1. amorphous InGaZnO4 of low density (5.24 g/cm³), O atom (neighbours Ga at 1.83 Å (which has 4 O), Ga at 1.83 Å (4 O), Zn at 2.03 Å (4 O)), defect-free, quenched sample 4, 1 eV broadening, energy scale calibrated to ZnO's measured peak: r2SCAN with a full core hole (remark: not checked against measurements; a learned potential made the glass) peak cross-section of the O K-edge absorption (the only peak) 1.23 Mb